Computed values

Formula  Symmetry  Method  Result
Sc<sub>8</sub>CP<sub>3</sub>Se<sub>4</sub>  R-3m  r2SCAN  principal EFG component V<sub>zz</sub> at the C site 0.09 ×10²¹ V/m²; asymmetry parameter of the electric field gradient at C 0.00; principal EFG component V<sub>zz</sub> at the P site -0.26 ×10²¹ V/m²; asymmetry parameter of the electric field gradient at P 0.30
Ca2Sn3Bi3  P-62m  r2SCAN+rVV10  principal EFG component V<sub>zz</sub> at the Ca site -0.01 ×10²¹ V/m²; principal EFG component V<sub>zz</sub> at the Sn site -9.75 ×10²¹ V/m²; asymmetry parameter of the electric field gradient at Sn 0.47; principal EFG component V<sub>zz</sub> at the Bi site -28.0 ×10²¹ V/m²; asymmetry parameter of the electric field gradient at Bi 0.79; Bi NQCC (absolute value) 286 MHz
Sr2LaPd2  P4/mbm  r2SCAN  principal EFG component V<sub>zz</sub> at the Sr site 4.84 ×10²¹ V/m²; asymmetry parameter of the electric field gradient at Sr 0.57; Sr NQCC (absolute value) 35.7 MHz; position of the highest-frequency peak in the strontium NQR spectrum 5.78 MHz; principal EFG component V<sub>zz</sub> at the La site 8.26 ×10²¹ V/m²; asymmetry parameter of the electric field gradient at La 0.00
Zn<sub>3</sub>Ta<sub>4</sub>Zr<sub>2</sub>C<sub>3</sub>  C2/c  r2SCAN  principal EFG component V<sub>zz</sub> at the Zr site 9.50 ×10²¹ V/m²; asymmetry parameter of the electric field gradient at Zr 0.18; Zr NQCC (absolute value) 40.4 MHz; position of the highest-frequency peak in the zirconium NQR spectrum 12.1 MHz
VAuS<sub>2</sub>  P6<sub>3</sub>/mmc  r2SCAN  principal EFG component V<sub>zz</sub> at the V site -4.07 ×10²¹ V/m²; asymmetry parameter of the electric field gradient at V 0.49; V NQCC (absolute value) 5.12 MHz; position of the highest-frequency peak in the vanadium NQR spectrum 1.07 MHz; principal EFG component V<sub>zz</sub> at the S site 5.00 ×10²¹ V/m²; asymmetry parameter of the electric field gradient at S 0.07
cubic Laves phase Al<sub>2</sub>Ho  -  r2SCAN  principal EFG component V<sub>zz</sub> at the Ho site 0.00 ×10²¹ V/m²; principal EFG component V<sub>zz</sub> at the Al site 1.11 ×10²¹ V/m²; asymmetry parameter of the electric field gradient at Al 0.00; Al NQCC (absolute value) 3.94 MHz; position of the highest-frequency peak in the aluminum NQR spectrum 1.18 MHz
Y4AgSe3  Cmmm  r2SCAN  principal EFG component V<sub>zz</sub> at the Ag site 7.13 ×10²¹ V/m²; asymmetry parameter of the electric field gradient at Ag 0.66
Ti<sub>2</sub>GeC  R-3m  r2SCAN  principal EFG component V<sub>zz</sub> at the Ti site 0.83 ×10²¹ V/m²; asymmetry parameter of the electric field gradient at Ti 0.00; Ti NQCC (absolute value) 4.94 MHz; position of the highest-frequency peak in the titanium NQR spectrum 1.06 MHz; principal EFG component V<sub>zz</sub> at the Ge site -22.6 ×10²¹ V/m²; asymmetry parameter of the electric field gradient at Ge 0.00
Y6SbP4  Cmcm  r2SCAN  principal EFG component V<sub>zz</sub> at the Sb site -11.5 ×10²¹ V/m²; asymmetry parameter of the electric field gradient at Sb 0.79; Sb NQCC (absolute value) 151 MHz; position of the highest-frequency peak in the antimony NQR spectrum 41.3 MHz
Al<sub>3</sub>Pt<sub>4</sub>Y  R-3m  r2SCAN  principal EFG component V<sub>zz</sub> at the Y site -0.88 ×10²¹ V/m²; asymmetry parameter of the electric field gradient at Y 0.00
TlBiC<sub>2</sub>O<sub>6</sub>  C2/c  r2SCAN  principal EFG component V<sub>zz</sub> at the C site 3.73 ×10²¹ V/m²; asymmetry parameter of the electric field gradient at C 0.41
NbAg<sub>3</sub>Br<sub>2</sub>Cl<sub>6</sub>  C2/m  r2SCAN+rVV10  principal EFG component V<sub>zz</sub> at the Nb site -3.13 ×10²¹ V/m²; asymmetry parameter of the electric field gradient at Nb 0.20; Nb NQCC (absolute value) 24.2 MHz; position of the highest-frequency peak in the niobium NQR spectrum 4.03 MHz; principal EFG component V<sub>zz</sub> at the Br site -20.6 ×10²¹ V/m²; asymmetry parameter of the electric field gradient at Br 0.71
Sn<sub>2</sub>Mg<sub>2</sub>BaO<sub>7</sub>  I4/mmm  r2SCAN  principal EFG component V<sub>zz</sub> at the Ba site -4.56 ×10²¹ V/m²; asymmetry parameter of the electric field gradient at Ba 0.00; Ba NQCC (absolute value) 26.0 MHz; position of the highest-frequency peak in the barium NQR spectrum 13.0 MHz; principal EFG component V<sub>zz</sub> at the Mg site 0.81 ×10²¹ V/m²; asymmetry parameter of the electric field gradient at Mg 0.00
Ti3Ni4Ga  P4/mmm  r2SCAN  principal EFG component V<sub>zz</sub> at the Ni site -1.22 ×10²¹ V/m²; asymmetry parameter of the electric field gradient at Ni 0.83; Ni NQCC (absolute value) 4.79 MHz; position of the highest-frequency peak in the nickel NQR spectrum 2.66 MHz; principal EFG component V<sub>zz</sub> at the Ga site 0.62 ×10²¹ V/m²; asymmetry parameter of the electric field gradient at Ga 0.00
La3SbSe2  Immm  r2SCAN+rVV10  principal EFG component V<sub>zz</sub> at the Sb site 0.86 ×10²¹ V/m²; asymmetry parameter of the electric field gradient at Sb 0.84; Sb NQCC (absolute value) 11.2 MHz; position of the highest-frequency peak in the antimony NQR spectrum 3.05 MHz; principal EFG component V<sub>zz</sub> at the Se site -1.05 ×10²¹ V/m²; asymmetry parameter of the electric field gradient at Se 0.80
CrAlPt<sub>2</sub>O<sub>8</sub>  Immm  r2SCAN  principal EFG component V<sub>zz</sub> at the Al site 0.94 ×10²¹ V/m²; asymmetry parameter of the electric field gradient at Al 0.89; Al NQCC (absolute value) 3.34 MHz; position of the highest-frequency peak in the aluminum NQR spectrum 0.898 MHz; principal EFG component V<sub>zz</sub> at the Cr site -6.56 ×10²¹ V/m²; asymmetry parameter of the electric field gradient at Cr 0.34
Ga<sub>2</sub>CsH<sub>3</sub>P<sub>2</sub>O<sub>10</sub>  P2<sub>1</sub>/c  r2SCAN  principal EFG component V<sub>zz</sub> at the Cs site -9.64 ×10²¹ V/m²; asymmetry parameter of the electric field gradient at Cs 0.21; Cs NQCC (absolute value) 0.799 MHz; position of the highest-frequency peak in the cesium NQR spectrum 0.171 MHz; principal EFG component V<sub>zz</sub> at the Ga site 5.12 ×10²¹ V/m²; asymmetry parameter of the electric field gradient at Ga 0.69
PdAgAl2  P4/mmm  r2SCAN  principal EFG component V<sub>zz</sub> at the Pd site -0.54 ×10²¹ V/m²; asymmetry parameter of the electric field gradient at Pd 0.00; Pd NQCC (absolute value) 8.60 MHz; position of the highest-frequency peak in the palladium NQR spectrum 2.58 MHz; principal EFG component V<sub>zz</sub> at the Ag site 0.99 ×10²¹ V/m²; asymmetry parameter of the electric field gradient at Ag 0.00
Sn<sub>6</sub>Nb<sub>6</sub>Y  Immm  r2SCAN  principal EFG component V<sub>zz</sub> at the Y site -3.34 ×10²¹ V/m²; asymmetry parameter of the electric field gradient at Y 0.32
NbMg<sub>14</sub>Y  Amm2  r2SCAN  principal EFG component V<sub>zz</sub> at the Y site 2.69 ×10²¹ V/m²; asymmetry parameter of the electric field gradient at Y 0.66; principal EFG component V<sub>zz</sub> at the Nb site 3.30 ×10²¹ V/m²; asymmetry parameter of the electric field gradient at Nb 0.30; Nb NQCC (absolute value) 25.6 MHz; position of the highest-frequency peak in the niobium NQR spectrum 4.23 MHz
Lu2PoS2  Immm  r2SCAN+rVV10  principal EFG component V<sub>zz</sub> at the S site -0.49 ×10²¹ V/m²; asymmetry parameter of the electric field gradient at S 0.22; S NQCC (absolute value) 0.825 MHz; position of the highest-frequency peak in the sulfur NQR spectrum 0.416 MHz
MgMn<sub>2</sub>B<sub>2</sub>O<sub>6</sub>  R-3  r2SCAN+U  principal EFG component V<sub>zz</sub> at the O site 5.67 ×10²¹ V/m²; asymmetry parameter of the electric field gradient at O 0.89; O NQCC (absolute value) 3.51 MHz; position of the highest-frequency peak in the oxygen NQR spectrum 0.946 MHz
CuPdSbS3  P212121  r2SCAN  principal EFG component V<sub>zz</sub> at the Cu site 1.83 ×10²¹ V/m²; asymmetry parameter of the electric field gradient at Cu 0.58; Cu NQCC (absolute value) 9.71 MHz; position of the highest-frequency peak in the copper NQR spectrum 5.12 MHz; principal EFG component V<sub>zz</sub> at the Sb site -23.8 ×10²¹ V/m²; asymmetry parameter of the electric field gradient at Sb 0.34
RuTlLiCl<sub>6</sub>  P312  r2SCAN+rVV10  principal EFG component V<sub>zz</sub> at the Ru site -20.2 ×10²¹ V/m²; asymmetry parameter of the electric field gradient at Ru 0.00; Ru NQCC (absolute value) 225 MHz; position of the highest-frequency peak in the ruthenium NQR spectrum 67.5 MHz; principal EFG component V<sub>zz</sub> at the Cl site 17.4 ×10²¹ V/m²; asymmetry parameter of the electric field gradient at Cl 0.32
MgEuH<sub>4</sub>  Cmc2<sub>1</sub>  r2SCAN  principal EFG component V<sub>zz</sub> at the Eu site 12.5 ×10²¹ V/m²; asymmetry parameter of the electric field gradient at Eu 0.32; Eu NQCC (absolute value) 274 MHz; position of the highest-frequency peak in the europium NQR spectrum 80.6 MHz; principal EFG component V<sub>zz</sub> at the Mg site -0.91 ×10²¹ V/m²; asymmetry parameter of the electric field gradient at Mg 0.69
YCuBC  P4/nmm  r2SCAN  principal EFG component V<sub>zz</sub> at the Y site 3.23 ×10²¹ V/m²; asymmetry parameter of the electric field gradient at Y 0.00; principal EFG component V<sub>zz</sub> at the Cu site 0.68 ×10²¹ V/m²; asymmetry parameter of the electric field gradient at Cu 0.00; Cu NQCC (absolute value) 3.64 MHz; position of the highest-frequency peak in the copper NQR spectrum 1.82 MHz
BiZnPd<sub>14</sub>  P4/mmm  r2SCAN  principal EFG component V<sub>zz</sub> at the Zn site -1.01 ×10²¹ V/m²; asymmetry parameter of the electric field gradient at Zn 0.00; Zn NQCC (absolute value) 2.99 MHz; position of the highest-frequency peak in the zinc NQR spectrum 0.897 MHz; principal EFG component V<sub>zz</sub> at the Bi site -6.60 ×10²¹ V/m²; asymmetry parameter of the electric field gradient at Bi 0.00
SnCuSbO<sub>6</sub>  P4<sub>2</sub>nm  r2SCAN  principal EFG component V<sub>zz</sub> at the Sb site -5.39 ×10²¹ V/m²; asymmetry parameter of the electric field gradient at Sb 0.43; Sb NQCC (absolute value) 70.7 MHz; position of the highest-frequency peak in the antimony NQR spectrum 20.5 MHz
C<sub>5</sub>H<sub>5</sub>CoN<sub>5</sub>O<sub>3</sub>  P-1  r2SCAN+rVV10  principal EFG component V<sub>zz</sub> at the Co site -12.9 ×10²¹ V/m²; asymmetry parameter of the electric field gradient at Co 0.25; Co NQCC (absolute value) 131 MHz; position of the highest-frequency peak in the cobalt NQR spectrum 27.8 MHz
In<sub>2</sub>ZnRhBa  P4/mmm  r2SCAN  principal EFG component V<sub>zz</sub> at the Ba site -0.21 ×10²¹ V/m²; asymmetry parameter of the electric field gradient at Ba 0.00; Ba NQCC (absolute value) 1.22 MHz; position of the highest-frequency peak in the barium NQR spectrum 0.611 MHz; principal EFG component V<sub>zz</sub> at the Rh site -1.32 ×10²¹ V/m²; asymmetry parameter of the electric field gradient at Rh 0.00
GaZn<sub>2</sub>Ir<sub>2</sub>NiZr<sub>3</sub>  Amm2  r2SCAN  principal EFG component V<sub>zz</sub> at the Ni site 3.22 ×10²¹ V/m²; asymmetry parameter of the electric field gradient at Ni 0.51; Ni NQCC (absolute value) 12.6 MHz; position of the highest-frequency peak in the nickel NQR spectrum 6.57 MHz; principal EFG component V<sub>zz</sub> at the Zn site 1.78 ×10²¹ V/m²; asymmetry parameter of the electric field gradient at Zn 0.14
Fe<sub>8</sub>Mn  I4/mmm  r2SCAN  principal EFG component V<sub>zz</sub> at the Mn site -1.04 ×10²¹ V/m²; asymmetry parameter of the electric field gradient at Mn 0.00; Mn NQCC (absolute value) 8.27 MHz; position of the highest-frequency peak in the manganese NQR spectrum 2.48 MHz